{"formula": "Zn₅CdMgO₇", "sg": "R3m, no. 160", "case": "neutral copper interstitial defect, 42 atoms per supercell, pure elements as reference", "xc": "DFT-LDA", "remark": "doubtful: it includes the strain energy of another functional's geometry", "formation energy E_f [eV]": 1.9}
{"formula": "Rh₃Ta", "sg": "P6₃/mmc, no. 194", "case": "(101̄0) face, 9.5 Å thick", "xc": "HSE06 hybrid DFT", "calculated bandgap [eV]": 0.0}
{"formula": "InTeS2", "sg": "R-3m", "case": "(11-20) surface, 3.8 Å film", "xc": "HSE06 hybrid DFT", "remark": "doubtful", "calculated bandgap [eV]": 0.5}
{"formula": "ordered Mg₀.₈Zn₀.₂Rh", "sg": "P4/mmm, no. 123", "xc": "DFT (PBEsol)", "remark": "without LO-TO splitting", "maximum zone-center phonon frequency (no LO-TO splitting) [cm^-1]": 324}
{"formula": "InCa₃N₃", "sg": "P6₃/m, no. 176", "case": "(0001) face, 12.5 Å thick", "xc": "HSE06 hybrid DFT", "average nearest-neighbor distance [Å]": 2.233, "film thickness (nucleus to nucleus) [Å]": 10.66, "min. internuclear distance [Å]": 2.087}
{"formula": "WGe₂", "sg": "I4/mmm, no. 139", "case": "silicon substitutional on germanium, 1 in every 18 substituted", "xc": "r2SCAN meta-GGA", "density of electronic states g(E) within roughly 0.4 eV on either side of the Fermi level [states/eV per atom]": 0.216}
{"formula": "Cu2GeS3", "sg": "Imm2", "case": "(100) surface, 7.5 Å film", "xc": "DFT (PBEsol)", "E_vac − E_CBM [eV]": 5.0}
{"formula": "TiCo5Al4", "sg": "P4/mmm", "xc": "r2SCAN meta-GGA", "remark": "doubtful; without LO-TO splitting", "maximum zone-center phonon frequency (no LO-TO splitting) [cm^-1]": 411}
{"formula": "Ag₅IrCa₆", "sg": "C2/m, no. 12", "case": "cadmium substitutional on silver (next to 8 Ca), 1 in every 15 substituted", "xc": "HSE06 hybrid DFT", "substitution energy E_sub [eV]": 0.2}
{"formula": "AlCdSbSe", "sg": "R3m, no. 160", "case": "tin substitutional on antimony, 1 in every 16 substituted", "xc": "HSE06 hybrid DFT", "remark": "doubtful: the k-mesh, or the interpolation on it, may be too coarse", "calculated widest DOS gap near the Fermi level E_F [eV]": 0.729, "net magnetic moment of the simulation cell (spin only) [μ_B]": 1, "max. atomic spin moment m_s [μ_B]": 0.144}
{"formula": "Ir₂Ti", "sg": "Cmmm, no. 65", "case": "(010) face, 17.7 Å thick", "xc": "DFT (PBEsol)", "density of electronic states g(E) within roughly 0.2 eV on either side of the Fermi level [states/eV per atom]": 0.732}
{"formula": "Ag₃Pt₂", "sg": "P4₂/m, no. 84", "case": "(001) face, 8.0 Å thick", "xc": "DFT (PBEsol)", "specific surface energy [J/m^2]": 1.6}
{"formula": "SnAuMg₂", "sg": "P4/mmm, no. 123", "case": "(110) face, 13.8 Å thick", "xc": "HSE06 hybrid DFT", "work function φ [eV]": 3.9}
{"formula": "GaZnAu₄Sc₂", "sg": "R3̄m, no. 166", "case": "(112̄0) face, 9.2 Å thick", "xc": "r2SCAN meta-GGA", "specific surface energy [J/m^2]": 1.0}
{"formula": "Sn₂Ba₃O₇", "sg": "I4/mmm, no. 139", "case": "bismuth substitutional on tin, 1 in every 4 substituted", "xc": "N12-SX", "calculated energy gap between occupied and unoccupied states [eV]": 0.000}
{"formula": "ordered La₂S₀.₅Se₂.₅", "sg": "Immm, no. 71", "case": "(100) face, 6.5 Å thick", "xc": "PET-OMat-S (machine-learned potential)", "specific surface energy [J/m^2]": 0.8}